DFT results

(110) TiSnS₄ surface (Imma), 5.0 Å film by LDA → conduction band minimum below the vacuum level 5.42 eV
MgZnSn₃O₈ (Cm), neutral V_Sn center (site 2 of 2), 26-atom cell by PBEsol → theoretical widest band gap in the vicinity of the Fermi level 1.437 eV, theoretical energy gap between occupied and unoccupied states 0.000 eV
Li₃BiO₄ (P2/c), neutral V_O center (5-fold site), 32-atom cell, from the pure elements by r2SCAN → energy of formation 2.40 eV
Co₂NiPt₃Cu₈ (C2) by EAM (force field) → transverse elastic wave velocity in the polycrystal 2.082 km/s, θD from the mean sound velocity 306.5 K